Calculations on NiFeS4 (P21/c) with hybrid DFT (HSE06) yield a calculated E_g (direct) of 2.19 eV. Calculations on C15 ZrFe2 with DFT (r2SCAN) yield a Wulff-shape surface energy Σγ_hkl A_hkl/ΣA_hkl of 2.42 J/m², a flatness of the Wulff construction of 1, a particle elongation (Gibbs–Wulff construction) of 1, a Wulff crystal sphericity of 0.98 and a formation energy ΔE_f for a 5 nm crystallite of 0.076 eV/atom. With DFT (r2SCAN), we obtain for antiperovskite Ni3ZnN a particle elongation (Gibbs–Wulff construction) of 1, a flatness of the Wulff construction of 1, a relative area of the most exposed facet family in the Wulff construction of 37 %, a Wulff-shape surface energy Σγ_hkl A_hkl/ΣA_hkl of 1.762 J/m², a formation energy ΔE_f for a 5 nm crystallite of -0.028 eV/atom and a Wulff crystal sphericity of 0.95. Calculations on AgHg2InSe4 (Cm) with the study of doping limits (r2SCAN, against HSE06's band edges) yield an n-type dopability limit below the conduction-band minimum (CBM) of -0.56 eV and an E_pin(p-type) − E_VBM of 0.24 eV. Calculations on the (0001) surface of Nb2InC MAX phase (P63/mmc) with DFT (r2SCAN) yield a H adsorption energy (r2SCAN) of -1.24 eV. With a search for surface states (r2SCAN), we obtain for Cu3SbSe3 (Pnma) (remark: may differ on a face or cut of like energy) a calculated in-gap extent of unoccupied surface states below the bulk CBM of 0.03 eV, a calculated band gap narrowing due to occupied surface states of 0.00 eV and a calculated total in-gap energy width of surface states of 0.03 eV. With RPBE, we obtain for Ca2Zn17 (R-3m) (remark: +3.01 eV and +3.24 eV on other faces) a carbon adsorption energy calculated with the RPBE functional of 3.47 eV. Calculations on Pt5B2 (C2/c) with r2SCAN+rVV10 yield a heat of formation of -0.18 eV/atom. Calculations on the (001) facet of CuIn2Ga2Sb2PTe2 (I-4m2) with r2SCAN+rVV10 (remark: may be polar) yield a surface energy per unit area of 1.00 J/m². Calculations on Li2In2GeSe6 (Cc) with DFT (r2SCAN) yield a modulus of elasticity in shear of 15 GPa and a tensile modulus of 38 GPa. Calculations on a Ni(Cu) center in LaCuOSe (P4/nmm) with the study of a defect (r2SCAN, against HSE06's band edges) yield a formation energy of the defect with the Fermi level at mid-gap, under growth conditions that favour it of 0.51 eV. With DFT (r2SCAN), we obtain for Cu2ZnSnS4 (Pmn21) a magnetization M of 0.00 μB per atom. Calculations on PbGa2O5 (Cmcm) with a calculation of effective masses (r2SCAN on HSE06's structure, without spin-orbit coupling) yield a conduction-band density of states effective mass of 0.23 m₀, a density of states effective mass of holes m_dh of 5.62 m₀, an average hole effective mass of 1.56 m₀, a smallest vertical gap to the next band up among states near the conduction band edge of 1.73 eV, an effective electron mass m_n* in the direction of lowest mass of 0.19 m₀ and a largest principal value of the conduction-band effective mass tensor of 0.27 m₀. Calculations on Sr2Pt6Al (C2/m) with r2SCAN+rVV10 yield a magnetization M of 0.00 μB per atom. Calculations on AgHgPO4 (Fdd2) with DFT (r2SCAN) yield a magnetization M of 0.00 μB per atom. With r2SCAN, averaged at 300 K, over all directions, we obtain for Ag2InGaO4 (P2/m) an average hole effective mass of 1.06 m₀. With r2SCAN+rVV10, we obtain for Na2ZnSnO4 (P2/m) an average volume per atom of 11.3 Å³ per atom. With DFT (r2SCAN), we obtain for the (10-11) facet of Zr4AlN2 (P63/mmc) a workfunction of 3.64 eV. With r2SCAN+U, we obtain for O'3-NaMnO2 a modulus of elasticity in shear of 70 GPa and a tensile modulus of 172 GPa. Calculations on the (10-10) facet of ε-TaN (P-62m) with DFT (r2SCAN) yield a surface energy per unit area of 3.28 J/m². With DFT-PBEsol, we obtain for BiScO4 (P2/c) a heat of formation of -2.02 eV/atom. Calculations on the (010) facet of MgAu2In2 (Pmmn) with DFT (r2SCAN) yield a workfunction of 4.42 eV. With the study of a defect (r2SCAN, against HSE06's band edges), we obtain for a Rh(Ti) center in BaSr3Ti4O12 (I4mm) a formation energy of the defect with the Fermi level at mid-gap, under growth conditions that favour it of -0.06 eV. With r2SCAN+rVV10, we obtain for CaPb3Se4 (Cmmm) a heat of formation of -1.07 eV/atom.